DFT-PBEsol gives LaZnPO (P4/nmm, tetragonal) (remark: without LO-TO splitting) a top zone-centre optical mode of 449 cm-1.

DFT (r2SCAN) predicts that Ga5PAs3Sb (Imm2, orthorhombic) has an effective mass of electrons of 0.06 m_0.

DFT (r2SCAN) predicts that CaCAs2 (R-3m, rhombohedral) has a theoretical density of 2.789 g/cm^3, a mean nearest-neighbor separation of 2.077 Å, a lattice constant a of 4.759 Å, a lattice constant c of 18.39 Å and an average distance from the As site to its first coordination shell of 1.754 Å.

DFT-PBEsol gives AuIn (P63/mmc) a formation enthalpy of -0.22 eV/atom. Experiment gives AuIn (phase not stated) a formation enthalpy of -10.8 kcal/mol (298.15 K).

r2SCAN+D3(BJ) predicts that Bi2OTe2 (C2/m, monoclinic) has an effective mass of electrons of 0.20 m_0.

GAM predicts that PdNiSi (P42/mmc, tetragonal) has a mean density of states in a window of roughly ±0.2 eV centred on EF of 0.577 states/eV per atom, a Voigt–Reuss–Hill shear modulus of 41.91 GPa, a Young's modulus (Voigt–Reuss–Hill average) of 115.8 GPa, a C11 of 220.4 GPa, a C12 of 109.7 GPa and a C13 of 152.0 GPa.

LC-ωPBE predicts that Al6NP4As (P3m1) has a theoretical minimum direct band gap of 5.720 eV.

DFT (r2SCAN) predicts that ZnCd5S4Se2 (Cm, monoclinic) has a hole eff. mass (directional harmonic avg.) of 0.386 m_0.

DFT (r2SCAN) predicts that YRuGa5 (P4/mmm) has a formation enthalpy of -0.52 eV/atom.

SCAN+rVV10 gives CrAu5 (Cmmm) (on the lattice of WAu5) a theoretical energy gap of 0.00 eV.

ωB97X gives KAgTe (P-6m2, hexagonal) a theoretical minimum direct band gap of 5.414 eV.

DFT (r2SCAN) predicts that strontium thioaluminate (I422, tetragonal) (remark: without LO-TO splitting) has a top zone-centre optical mode of 519 cm-1.

DFT (r2SCAN) predicts that dicopper tin trisulfide (Imm2, orthorhombic) (-2% biaxial strain in the (001) plane) has a frequency of the lowest Γ-point optical mode (negative values denote imaginary frequencies) of 65.03 cm-1.

MVS predicts that K3Ta2SbO9 (P-3m1, trigonal) has an effective mass of electrons of 0.89 m_0.

r2SCAN+D3(BJ) predicts that Sn3S2Se4 (P-3m1, trigonal) has a theoretical density of 5.396 g/cm^3, a mean nearest-neighbor separation of 2.664 Å, a lattice constant a of 3.770 Å, a lattice constant c of 18.41 Å and a ⟨d⟩ from the Sn site to its 6 NNs of 2.664 Å.

r2SCAN+rVV10 gives TiNi5 (Cmmm, orthorhombic) (-1% uniaxial strain along [001]) a mean density of states in a window of roughly ±0.2 eV centred on EF of 1.021 states/eV per atom, an elastic strain energy of 0.543 meV per atom and a uniaxial stress σ (positive in tension) of -1.576 GPa.

PET-OMAD-S (machine-learned potential) gives Au2CuAl (P4/mmm, tetragonal) a V/N of 14.9 Å3/atom.

DFT (r2SCAN) gives Ba4AsTe2I (I4/mmm, tetragonal) (on the lattice of Ba4SbTe2I) a mean nearest-neighbor separation of 3.413 Å and a ⟨d⟩ from the As site to its 6 NNs of 3.422 Å.

OFR2 gives Ta3Sb2 (R-3m, rhombohedral) a V/N of 20.9 Å3/atom.

MACE-MPA-0 (machine-learned potential) predicts that Cd2Zn2S3Te (R3m, rhombohedral) (-2% biaxial strain in the (0001) plane) has an elastic strain energy of 5.049 meV per atom and an average in-plane normal stress (+ tensile, − compressive) of -1.635 GPa.

DFT (r2SCAN) gives Ag2TiCrS4 (P2/m, monoclinic) (remark: doubtful) a theoretical density of 4.705 g/cm^3, a mean nearest-neighbor separation of 2.387 Å, a lattice constant a of 6.014 Å, a cell length b of 3.491 Å, a lattice constant c of 7.694 Å and a lattice parameter β (conventional cell) of 104.1 °.

DFT (r2SCAN) predicts that MgHgTe2 (I-42d) (at 3 GPa) has a frequency of the lowest Γ-point optical mode (negative values denote imaginary frequencies) of 16.81 cm-1, a mean clamped-ion dielectric constant of 7.532 and an orientationally averaged refractive index in the long-wavelength limit of 2.744.

DFT (LDA) predicts that ZrGe2O6 (P-31m, trigonal) (remark: doubtful) has an effective mass of electrons of 0.84 m_0.

DFT (r2SCAN) gives LiGaSi (P63/mmc, hexagonal) (remark: doubtful: the gap is so narrow that the bands may be inverted) a hole eff. mass (directional harmonic avg.) of 0.272 m_0.

DFT (r2SCAN) predicts that Al3PAsSb (P3m1, trigonal) (+0.8% biaxial strain in the (11-20) plane) has a lattice constant a of 4.100 Å, a lattice constant c of 10.12 Å, a theoretical density of 3.502 g/cm^3, a mean nearest-neighbor separation of 2.463 Å, a min. P–1NN distance of 2.382 Å and a maximum distance from P to its first-shell neighbors of 2.474 Å.

SevenNet-l3i5 (machine-learned potential) predicts that MoZnAl2 (I4/mmm, tetragonal) has a C11 of 139.3 GPa, a C12 of 148.0 GPa, a C13 of 74.01 GPa, a C33 of 192.4 GPa and a C44 of 53.35 GPa.

WC predicts that half-Heusler TiIrSb has a frequency of the lowest Γ-point optical mode (negative values denote imaginary frequencies) of 193.4 cm-1.

HSE06+D3 predicts that MgOCl (C2/m, monoclinic) has a theoretical minimum direct band gap of 5.364 eV.

hybrid DFT (HSE06) gives Zr2Pt2GaSb (I-42d) (at 4 GPa) a frequency of the lowest Γ-point optical mode (negative values denote imaginary frequencies) of 105.8 cm-1.

vdW-DF3-opt1 predicts that TiSn2S4Se2 (P-3m1) has a theoretical minimum direct band gap of 0.270 eV.

hybrid DFT (HSE06) predicts that LiZr3 (Cmcm) has a V/N of 22.0 Å3/atom.

hybrid DFT (HSE06) predicts that Pt3S2 (R32, rhombohedral) has a frequency of the lowest Γ-point optical mode (negative values denote imaginary frequencies) of 98.75 cm-1.